Within HSE06@PBE, zirconium substituting for tin (ZrSn) (next to 5 S and 1 Se) in a sheet of ordered SnS1.5Se0.5 (1 in 12) is found to have an electron affinity of 5.1 eV. Within PBEsol, a neutral Zr-on-Ti antisite (site 4 of 6) in Zr2Ti3 [Cm] (30-atom cell) is found to have a mean outward shift of the defect site's first shell of neighbours of 0.046 Å and a largest shift of a host atom of 0.070 Å. The (100) surface of Ag3PS4 [Pmn21] (11.3 Å film) was studied in PBE, where its ionization potential equals 5.7 eV. A (0001) film of NbSi2 (about 9 Å thick, with Cr for the outermost Nb) was studied in PBE, where its density of states within about 0.2 eV of the Fermi level equals 0.630 states/eV per atom, its spin polarisation near the Fermi level equals -27.98 % and its largest spin moment on one atom equals 2.340 μB. Within PET-OMAD-S (machine-learned potential), trigonal TaNbVN3 [P3m1] is found to have an energy of formation of -1.3 eV per atom. Within HSE06@PBE, a (100)-oriented tetragonal Zr2SnSiO8 surface [I-4m2] (3.4 Å film) is found to have an electron affinity of 3.8 eV. orthorhombic RuIrO4 [Cmmm] (under -1.5% of biaxial strain in the (100) plane ({110} on the underlying tetragonal axes)) was studied in PBEsol, where its lattice constant a equals 6.232 Å, its lattice constant b equals 6.377 Å and its lattice constant c equals 3.087 Å. Antimony substituting for selenium (SbSe) in trigonal ordered CdSe0.5Te0.5 [P3m1] (1 in 9) was studied in r2SCAN, where its substitution energy equals 2.2 eV. Within HSE06@PBE, matlockite-type SrFCl is found to have a computed smallest direct gap of 7.335 eV. Within PBE, the (110) surface of half-Heusler LuPtBi [F-43m] (4.6 Å film) (remark: doubtful: it includes the strain energy of another functional's geometry) is found to have a surface energy of 0.9 J/m². Within SevenNet-l3i5 (machine-learned potential), monoclinic In2Ga4PSbAs4 [Pm] is found to have an energy of formation of -0.3 eV per atom. rhombohedral ordered In0.8Al0.2As [R3m] was studied in PBE, where its lattice constant a equals 4.311 Å and its lattice constant c equals 52.83 Å.